First-principles data

crystal & symmetry & theory & result \\
\hline
tetragonal As27B26Ga & I-4m2 & DFT-r2SCAN & volume 14.0 Å³/atom \\
orthorhombic Ca2Hf3S8 & Pbam & DFT-r2SCAN & calculated band gap 1.98 eV \\
tetragonal CoSe2Zn & I-42d & r2SCAN+rVV10 & formation energy -0.54 eV/atom \\
trigonal O8V2W & P-3m1 & r2SCAN+D4 & volume 13.8 Å³/atom \\